Calculated properties

tetragonal La1 Na1 O6 Zr2 (space group #123) | HSE06@PBE | theoretical band gap 4.97 eV
orthorhombic B1 Ga2 In3 N6 (space group #38) | PBEsol | volume 10.9 Å³ per atom
tetragonal O5 V1 W1 (space group #107) | PBE | density of states within about 0.2 eV of the Fermi level 0.332 states/eV per atom
cubic ordered NaBr0.75Cl0.25 (space group #221) | BLYP | hole mass (harmonic mean over directions) 1.196 m_e